formula  case  theory  remark  ground-state partial charge on Br from Bader analysis [e]  Br Bader charge (core-hole state, incl. hole charge) [e]  Bader electrons gained by the adsorbate upon core-hole creation (overestimates the charge transfer)
clean α-Al2O3(0001)  Br atom (bonded to Al of the surface) of reacted HBr (split into Br (on Al) and H (on O)), coverage 0.73 × 10¹⁴ cm⁻²  r2SCAN on r2SCAN+rVV10 geometries  other products may be lower  -0.81  0.06  0.14
clean (0001) surface of ruthenium  Br atom (bonded to Hf, and to 3 Ru of the surface; one of 2 alike) of intact adsorbed HfBr4, coverage 0.99 × 10¹⁴ cm⁻²  r2SCAN on r2SCAN+rVV10 geometries  -  -0.47  -0.02  0.67